First-principles data

Within r2SCAN, an Y–vacancy defect pair (Y_{Zr}–V_{O}) in hafnium zirconate (HfZrO4) in Pc (O site, CN = 1 Hf + 2 Zr, ⟨d⟩ = 2.11 Å, M = 0 μB (q = +1) and 1 μB (q = 0)) (remark: such energies were too low in their lab check) is found to have a vertical luminescence energy for conduction-band electron capture, initial defect charge +1 of 0.30 eV and a vertical excitation energy from the defect level to the CBM, initial charge state 0 of 2.50 eV.
Within HISS, a C–Sn defect pair (C_{O}–Sn_{Hf}) in m-hafnium dioxide (O sublattice position coordinated by 4 Hf atoms, mean separation 2.20 Å, total spin magnetization 2 μB (charge state 0), 1 μB (charge state -1), metastable state of the 0 defect) (remark: one charge is never the lowest (negative U); such values missed their lab check) is found to have a vertical luminescence energy for conduction-band electron capture, initial defect charge 0 of 2.19 eV and a vertical excitation energy from the defect level to the CBM, initial charge state -1 of 4.35 eV.